First-principles data

We ran r2SCAN with HSE06 band edges on La on In's site in La3InO6 in Cmc21 (in the growth that favours it most) (remark: further charges may be stable) and found that its defect formation energy with E_F halfway between the VBM and CBM is 0.70 eV. We ran r2SCAN+rVV10 with HSE06 band edges on Cr on Sb's site in stibnite Sb2S3 in Pnma (site 4c at 0.35 0.25 0.97, in the growth that favours it most) and found that its defect formation energy with E_F halfway between the VBM and CBM is 0.86 eV. We ran r2SCAN with HSE06 band edges on Hf on Zr's site in HfZrO4 in P-1 (in the growth that favours it most) (remark: further charges may be stable) and found that its defect formation energy with E_F halfway between the VBM and CBM is 0.00 eV. When a Ti-on-Zr antisite in tetragonal ordered PbZr0.5Ti0.5O3 in P4mm, tetragonal (at the chemical potential limit most favorable to the defect) is calculated with r2SCAN with HSE06 band edges, the defect formation energy with E_F halfway between the VBM and CBM is -0.03 eV. When Si on Mg's site in Mg2SiO4 in P-3m1 (site 3f at 0.5 0 0.5, in the growth that favours it most) is calculated with r2SCAN with HSE06 band edges, the defect formation energy with E_F halfway between the VBM and CBM is 1.19 eV. We ran r2SCAN+rVV10 with HSE06 band edges on Gd on the Cd site in orthorhombic ordered Cd0.25Zn0.75Se in Amm2, orthorhombic (at the chemical potential limit most favorable to the defect) and found that its defect formation energy with E_F halfway between the VBM and CBM is 1.19 eV. When Gd on Hf's site in Hf3TiO8 in P-1 (site 2i at 0.22 0.29 0.48, in the growth that favours it most) is calculated with r2SCAN with HSE06 band edges, the defect formation energy with E_F halfway between the VBM and CBM is 0.88 eV. We ran r2SCAN with HSE06 band edges on the Bi self-interstitial in orthorhombic Bi2Sr2O7 in Imma, orthorhombic (in equilibrium with the host's decomposition products) and found that its defect formation energy with E_F halfway between the VBM and CBM is 0.99 eV. When a Ba-on-Ni antisite in orthorhombic NiBaO2 in Cmcm, orthorhombic (at the chemical potential limit most favorable to the defect) is calculated with r2SCAN with HSE06 band edges (remark: further charges may be stable), the defect formation energy with E_F halfway between the VBM and CBM is 2.93 eV. We ran r2SCAN with HSE06 band edges on the Nb self-interstitial in zeta-Nb2O5 (at the chemical potential limit most favorable to the defect) (remark: further charges may be stable) and found that its defect formation energy with E_F halfway between the VBM and CBM is -4.83 eV. We ran r2SCAN with HSE06 band edges on Nb on the Hf site in tetragonal ordered Hf0.25Zr0.75O2 in I-42m, tetragonal (at the chemical potential limit most favorable to the defect) and found that its defect formation energy with E_F halfway between the VBM and CBM is -0.94 eV. When a Bi-on-Ba antisite in monoclinic Ba3Bi2P4O16 in C2/c, monoclinic (lattice site 4e (0, 0.05, 0.25), growth environment where the defect forms most readily) is calculated with r2SCAN with HSE06 band edges, the defect formation energy with E_F halfway between the VBM and CBM is 0.07 eV. We ran r2SCAN with HSE06 band edges on a substitutional Ce impurity in cubic C in Fd-3m, cubic (at the chemical potential limit most favorable to the defect) and found that its defect formation energy with E_F halfway between the VBM and CBM is 18.81 eV. We ran r2SCAN with HSE06 band edges on the Ba self-interstitial in orthorhombic GaBaF5 in P2_12_12_1, orthorhombic (at the chemical potential limit most favorable to the defect) (remark: further charges may be stable) and found that its defect formation energy with E_F halfway between the VBM and CBM is 2.35 eV. When Mg on the Ho site in huntite-type HoAl3B4O12 (at the chemical potential limit most favorable to the defect) is calculated with r2SCAN with HSE06 band edges (remark: further charges may be stable), the defect formation energy with E_F halfway between the VBM and CBM is -0.64 eV. We ran r2SCAN with HSE06 band edges on interstitial Ba in cubic BaSnO3 in Pm-3m (in the growth that favours it most) (remark: further charges may be stable) and found that its defect formation energy with E_F halfway between the VBM and CBM is 5.80 eV. We ran r2SCAN with HSE06 band edges on W on the Ta site in alumotantite (TaAlO4) (at the chemical potential limit most favorable to the defect) and found that its defect formation energy with E_F halfway between the VBM and CBM is -0.44 eV. We ran r2SCAN with HSE06 band edges on Nd on the Y site in orthorhombic VYO4 in Cmcm, orthorhombic (at the chemical potential limit most favorable to the defect) (remark: further charges may be stable) and found that its defect formation energy with E_F halfway between the VBM and CBM is 0.83 eV. When Al on the Ti site in tetragonal ordered BaHf0.5Ti0.5O3 in P4mm, tetragonal (at the chemical potential limit most favorable to the defect) is calculated with r2SCAN with HSE06 band edges, the defect formation energy with E_F halfway between the VBM and CBM is 0.42 eV. When Al on the Ti site in rhombohedral TiBaO3 (at the chemical potential limit most favorable to the defect) is calculated with r2SCAN with HSE06 band edges, the defect formation energy with E_F halfway between the VBM and CBM is 0.54 eV. When Cl on O's site in Ba3Ti2O7 in Fmm2 (site 8c at 0 0.19 0.51, in the growth that favours it most) is calculated with r2SCAN with HSE06 band edges (remark: further charges may be stable), the defect formation energy with E_F halfway between the VBM and CBM is -0.42 eV. We ran r2SCAN with HSE06 band edges on Mn on the Zn site in kesterite ZnAg2SiSe4 (at the chemical potential limit most favorable to the defect) and found that its defect formation energy with E_F halfway between the VBM and CBM is 0.01 eV. When Cr on the Hf site in rhombohedral HfBi2CaO6 in R3, rhombohedral (at the chemical potential limit most favorable to the defect) is calculated with r2SCAN with HSE06 band edges (remark: further charges may be stable), the defect formation energy with E_F halfway between the VBM and CBM is 0.11 eV. We ran r2SCAN with HSE06 band edges on Ti on the Nb site in monoclinic GeNb2O6 in Cc, monoclinic (Wyckoff 4a (0.16, 0.25, 0.38), at the chemical potential limit that most favors the defect) and found that its defect formation energy with E_F halfway between the VBM and CBM is 0.73 eV.